Simulation summary

PdHgCl<sub>6</sub> [R-3c, rhombohedral] by HSE => calculated band gap 1.95 eV